Simulation summary

Crystal  Space group  System  Method  Average O 1s binding energy in the initial-state approximation [eV]  Range of initial-state O 1s binding energies across sites [eV]
monoclinic Cs2CO3  P2_1/c  element: O  r²SCAN, initial state alone  527.04  0.02
La4Ti3O12  R-3  element: O  r²SCAN, initial state alone  526.35  0.18
orthorhombic Tb2PdO4  Cmce  element: O  r²SCAN, initial state alone  527.21  1.45
clinopyroxene MgGeO3  C2/c  element: O  r²SCAN, initial state alone  526.90  1.44